crystal & symmetry & functional & remark & heat of formation [eV atom⁻¹] \\
\hline
monoclinic Cu2ZnZrSe3Te & Cm & SevenNet-l3i5 (machine-learned potential) & - & -0.6 \\
trigonal Ta2Sn2S7Se & P3m1 & r²SCAN+D3(BJ) & - & -0.9 \\
Tl2Ga2Se3S & Fmm2 & PET-MAD-S 1.6 (machine-learned potential) & - & -0.7 \\
orthorhombic MgZr3Ir2NiIn2 & Amm2 & DFT (PBEsol) & - & -0.6 \\
AuPbBi & P3m1 & RPA@r²SCAN & - & 0.0 \\
tetragonal Ba2TlSbO6 & P4/mmm & TPSS & doubtful: it includes the strain energy of another functional's geometry & -1.9 \\
orthorhombic IrCo6Pt5 & Cmmm & DFT (r2SCAN) & - & -0.1 \\
tetragonal MgScZr & I4mm & MACE-MPA-0 (machine-learned potential) & - & -0.1 \\
Sc2InS & R-3m & DFT (r2SCAN) & - & -1.3 \\
orthorhombic Ga2SiSe & Aem2 & DFT (PBEsol) & - & -0.2 \\
tetragonal Hf2CoIr2NiAl2 & P-4m2 & DFT (PBEsol) & - & -0.8 \\
Fe2Co9Cu & P4/mmm & DFT (PBEsol) & - & 0.1 \\
orthorhombic HfZrAg4 & Immm & vdW-DF3-opt1 & doubtful: it includes the strain energy of another functional's geometry & -0.1 \\
tetragonal Rb2AgNbO4 & I-42m & DFT (r2SCAN) & - & -2.0 \\
orthorhombic NiCu2 & Cmcm & r²SCAN+rVV10 & doubtful: it includes the strain energy of another functional's geometry & 0.0 \\
tetragonal Gd2NBi & P4/nmm & SevenNet-l3i5 (machine-learned potential) & - & -1.3 \\